DFT results

According to HISS, near-interface oxygen vacancy in a-La2O3/a-SiO2 (6.0 Å from interface 1 on the amorphous SiO2 side) (remark: one site in one model; one charge is only metastable; the same calculation in HSE06 missed its lab check) has a trap energy ET − EV for the 0/-1 transition, with respect to the a-La2O3 valence band of 6.92 eV and a trap energy ET − EV for the 0/-2 transition, with respect to the a-La2O3 valence band of 5.95 eV.